Computed values

At the r2SCAN level, CsInS2 (No. 15) (remark: without LO-TO splitting) shows a top optical phonon of 343 cm⁻¹.

At the HSE06 level, MgHfCu4 (No. 216) shows a bulk modulus of 116 GPa.

At the HSE06 level, NbNi2Mg (No. 123) shows a calculated band gap of 0.0 eV.

At the PET-OMAD-S (machine-learned potential) level, Ba2BiI (No. 166) shows an elastic constant C44 of 13.74 GPa, a Poisson's ratio (Hill average) of 0.261, a longitudinal speed of sound in a polycrystal of 2.450 km/s, a transverse speed of sound in a polycrystal of 1.395 km/s and an elastic Debye temperature of 129.7 K.